First-principles data

Substitutional P in Cu (space group Fm-3m) (108-site supercell) was studied in r²SCAN (remark: not checked against measurements), where its stabilization energy relative to the P interstitial (bulk reservoir for any replaced atom) equals 2.35 eV.
Within r²SCAN, Pt incorporated on the Ni sublattice in NiSi (nickel silicide) (space group Pnma) (MnP type structure, 96-site supercell) (remark: not checked against measurements) is found to have a site preference energy (by which it's more stable than Pt on Si's site, in the Si-rich limit) of 2.48 eV and a site preference energy (by which it's more stable than interstitial Pt, in the Si-rich limit) of 1.93 eV.